## In-Ga-O in the amorphous phase (In:Ga at. ratio 1:1), nearest metal to an H on metal at an O vacancy holding one H (charge -1; with two electrons trapped on metals)
LAK on r2SCAN geometries results
remark: such values missed their lab check; a learned potential made the glass; some sites may ionize in a larger cell; most sites are probably less stable than at charge +1
mean abs(C_Q) of ⁷¹Ga for 7 sites with Ga as that atom: 14.9 MHz
minimum absolute ⁷¹Ga quadrupolar coupling constant C_Q among 7 sites where that atom is Ga: 8.8 MHz
largest magnitude of the ⁷¹Ga quadrupole coupling constant C_Q over 7 sites where the metal is Ga: 23.7 MHz
1σ variability of the ⁷¹Ga QCC magnitude (C_Q) among 7 Ga sites: 5.6 MHz

## O vacancy near the interface between amorphous Al2O3 and bixbyite In2O3(001), Al2O3 on top, 5.2 Å into the amorphous Al2O3 from interface 1, total charge +2, reaction: H in the O vacancy + H on a nearby anion → the vacancy + H2
HISS results
remark: one path at one site in one model; not checked against measurements
activation energy of the forward reaction: 0.74 eV
barrier height for the reverse reaction: 0.40 eV
total-energy change from initial to final state: 0.34 eV

## zinc-blende SiGe [F-43m, #216], complex formed by a B-for-Si substitution and a Si-site vacancy, an ordered alloy, charge 0, spin 1/2, about Cs symmetry, nucleus: Ge with 3 Si at 2.40 to 2.41 Å, with the most spin
HSE06 hybrid DFT results
Voronoi spin population of the atom: 0.418 electrons
net s-electron spin within the atom's projector augmented-wave sphere: 0.051 electrons
integrated p spin density inside the atomic PAW sphere: 0.188 electrons
d contribution to the site's PAW-sphere spin magnetisation: -0.001 electrons

## single Si vacancy at the mixed Rh/Si-terminated RhSi(010) surface (MnP type), non-reconstructed surface
r2SCAN meta-GGA results
remark: not checked against measurements; a lower path may exist
Vineyard pre-exponential factor of the jump rate across [100]: 54 THz
unstable-mode frequency at the saddle point, across [100] (magnitude): 3.9 THz

## Ru(0001) (clean surface), N atom (in C8H24N4Ta; bonded to 2 C and Ta; N-C 1.44 Å, N-Ta 2.07 Å) of reacted Ta(NMe2)5 (split into C8H24N4Ta (on Ru) and C2H6N (on Ru)), areal coverage of 0.99 per square nanometer
r2SCAN ΔSCF on r2SCAN+rVV10 geometries results
remark: not checked against measurements; other products may be lower
initial-state part of the N 1s shift (relative to N bonded to 2 C and Ta in gaseous Ta(NMe2)5, the mean over its unlike such atoms, after adding the adsorbate-free surface's work function): 1.77 eV

## wurtzite GaN, F interstitial, charge 0, spin 1/2, about Cs symmetry, nucleus: Ga with 1 F at 1.87 Å and 3 N at 1.90 to 1.92 Å, 3.03 Å from the atom with the most spin
PBEsol on HSE06 geometries results
remark: this charge is never the stable one
⁶⁹Ga nuclear quadrupole coupling eQV_zz/h: 68.8 MHz
Voronoi spin population of the atom: 0.001 electrons

## α-cristobalite SiO2(101) surface with 4.9 single silanol groups per nm², Cl atom (in C10H10ClHf; bonded to Hf; accepting 2 H bonds from O) of the adsorbed product of the step O-H* + HfCp2Cl2 → O-Hf(C5H5)2Cl* + HCl, areal coverage of 0.61 per square nanometer
HSE06 ΔSCF on r2SCAN+rVV10 geometries results
remark: not checked against measurements; the product may have lower forms
core-level Cl 2p3/2 binding-energy shift (relative to Cl bonded to Hf in gaseous HfCp2Cl2): 0.64 eV

## Si(100)-(2×1) with two H per dimer, one on each dimer atom, reaction Si-H* + TiI4 → Si-TiI3* + HI, cell footprint 1.18 nm², gas pressure set to 10 Pa
transition-state theory on r2SCAN+rVV10 results
remark: this method missed its lab check on sticking probabilities; with estimated vibrations
log10 of the net turnover frequency in s⁻¹ at 150 °C, neglecting competing reactions: -16.8
log10 of the net turnover frequency in s⁻¹ at 250 °C, neglecting competing reactions: -13.9
log10 of the net turnover frequency in s⁻¹ at 350 °C, neglecting competing reactions: -11.8
log10 of the net turnover frequency in s⁻¹ at 450 °C, neglecting competing reactions: -10.4

## gas-phase dissociation TeHMe → TeH + CH3
ωB97M-V//ωB97X-D3(BJ) results
remark: not checked against measurements
dissociation energy at 0 K: 2.18 eV

## one S atom on free-standing graphene with a single C vacancy
transition-state theory on rev-vdW-DF2 on r2SCAN+rVV10 geometries results
remark: not checked against measurements; only between two bound sites, not for getting free; rough, by a factor of ten or more; no tunnelling
base-10 logarithm of the through-sheet barrier-crossing rate in s⁻¹ (from the landing position, 25 °C): -30.4
base-10 logarithm of the through-sheet barrier-crossing rate in s⁻¹ (from the landing position, 400 °C): -6.3

## amorphous InGaZnO4 quenched at 270 K/ps, O atom (bonded to 2 In and 1 Ga; 2.88 Å from the defect) at interstitial H (charge -1; as a hydroxyl; nearest metals In at 2.7 Å, In at 2.8 Å, Ga at 3.2 Å, In at 3.5 Å and Zn at 3.5 Å)
r2SCAN meta-GGA results
remark: not checked against measurements; a learned potential made the glass; it may ionize in a larger cell; metals trap two of the electrons, and in HSE06 such forms are almost never as stable as charge +1; without the cell's charged background, about 0.2 eV higher per unit of positive charge; with the core hole its sign may differ
initial-state O 1s core-level shift (CLS) from the mean O binding energy in the defect-free film: -0.14 eV
initial-state O 1s core-level binding energy shift relative to the same atom in the defect-free structure: -0.21 eV

## m-HfO2, oxygen divacancy, charge 0, on the O site with 4 Hf at 2.14 to 2.25 Å, atom: Hf with 5 O at 2.04 to 2.21 Å, 2.2 Å from the defect
r2SCAN meta-GGA results
remark: the vacancy's electrons may be shared out unevenly
ground-state partial charge on hafnium from Bader analysis: 1.85 e
Bader charge difference Δq of Hf (defective minus pristine crystal): -0.80 e

## gaseous GeCl4(py), name: tetrachloro(pyridine)germanium
ωB97M-V//ωB97X-D3(BJ) results
proportion of C 2p character in the vertically ionised molecular orbital: 90 %
proportion of Cl 3p character in the vertically ionised molecular orbital: 7 %
rms radius of the hole orbital for vertical ionization: 2.0 Å

## bare (111)-oriented Cu2O surface, ordered monolayer of the thiol C11H22S (R-SH → RS* + H*, R = undec-10-enyl, H* on a surface anion), 3.23 × 10¹⁴ molecules/cm², 1 per cell
BEEF-vdW on rev-vdW-DF2 geometries results
remark: not checked against measurements; a non-stoichiometric surface may be more stable; includes a rearrangement of the surface
monolayer formation energy per molecule from the uncoated substrate and the vapor (negative values favorable): -2.23 eV

## loss of Br⁻ from NiOBr on gas-phase electron attachment to leave neutral NiO
B2GP-PLYP-D3(BJ)//ωB97X-D3(BJ) results
remark: not checked against measurements; spin-contaminated
thermochemical threshold E_th(0 K): -0.02 eV

## gaseous Co(NH2)(CO)2
ωB97M-V//ωB97X-D3(BJ) results
remark: a ground state's spin is unsure
2S + 1 of the lowest-energy spin state: 3

## adsorbate-free β-Ga2O3(010), C atom (in C2H3O2; bonded to 2 O and C) of reacted acetic acid (split into C2H3O2 (on Ga) and H (on O)), areal coverage of 0.73 per square nanometer
HSE06 ΔSCF on r2SCAN+rVV10 geometries results
remark: its lab check passed, but had no case like this; the surface is metastable, as it has a lower form; other products may be lower; less sure, as electrons probably drifted into a level that the hole pulls down
carbon 1s ionisation energy referred to the adsorbate-free surface's vacuum level after calibration against a single measured line: 295.50 eV

## the reaction CHCHCHCHCHC* → CHCHCHC* + C2H2* on Al-terminated γ-TiAl(110)
optB88-vdW//rev-vdW-DF2 results
remark: the same calculation in rev-vdW-DF2 missed its lab check
E_a from the adsorbed reactant: 0.89 eV

## amorphous In-Ga-Zn oxide (In:Ga:Zn = 2:1:1), O atom (bonded to 2 In and 1 Ga; 2.65 Å from the defect) at interstitial H (charge -1; as a hydroxyl; nearest metals Ga at 2.4 Å, In at 2.7 Å, In at 2.7 Å, In at 2.8 Å and In at 2.8 Å)
HSE06 on r2SCAN geometries results
remark: such values missed their lab check; a learned potential made the glass; metals trap two of the electrons, and in HSE06 such forms are almost never as stable as charge +1
¹⁷O QCC (C_Q): 5.39 MHz

## RuO4 on defective single-layer MoS2 (unsupported), with 1 in 16 S sites of the top S layer vacant, adsorbed without dissociation, 0.72/nm²
RPBE-D3//r2SCAN+rVV10 results
remark: not checked against measurements; at best metastable, as a reacted form is lower in r2SCAN+rVV10
adsorption energy, defined as E(adsorbate/surface) − E(surface) − E(free adsorbate): -0.53 eV

## CsCl-type NiAl(110) on both sides of 11 atomic planes of Ta-terminated rock-salt TaN(111), bottom layer first, near-coincidence cell with 8, 11 and 8 surface unit cells, strain no more than 2.4%, twist angles between neighbouring crystals' close-packed directions θ_1 = 8°, θ_2 = 8°
RPBE results
remark: the same calculation in r2SCAN missed its lab check; an idealized interface; a layer is distorted or partly rebuilt; a lower structure may exist
W_ad (TaN/upper NiAl): 3.45 J/m2

## m-ZrO2, complex formed by a F-for-O substitution and the F interstitial, 0 charge state, on the oxygen site with 3 zirconium neighbors between 2.05 and 2.16 Å
r2SCAN meta-GGA results
atoms-in-molecules (AIM) charge of one zirconium atom 1.9 Å from the defect's center: 2.69 e
atoms-in-molecules (AIM) charge of one zirconium atom 2.1 Å from the defect's center: 2.69 e
atoms-in-molecules (AIM) charge of one oxygen atom 2.5 Å from the defect's center: -1.36 e
atoms-in-molecules (AIM) charge of one zirconium atom 2.6 Å from the defect's center: 2.66 e
average partial charge from Bader analysis of 3 oxygen atoms 2.8 Å away from the defect center: -1.29 e
atoms-in-molecules (AIM) charge of one oxygen atom 2.9 Å from the defect's center: -1.28 e

## polar orthorhombic (Pca21) ZrO2 with Ga on 6.25% of the cation sites and compensating vacancies on 1.56% of the O sites, (001) film at 0% biaxial strain, one quasi-random Zr30Ga2O63 cell, single domain, axis 1 the long one and 3 along the polarization as counted from fluorite
r2SCAN+rVV10 results
remark: not checked against measurements
d33,f along the film normal: -3.39 pm/V

## gas-phase ion-pair formation e⁻ + Ru(chd) → Ru⁻ + chd⁺ + e⁻, chd: 1,3-cyclohexadiene
B2GP-PLYP-D3(BJ)//ωB97X-D3(BJ) results
remark: not checked against measurements; an atom's spin-orbit lowering may be too small
thermochemical threshold E_th(0 K): 9.77 eV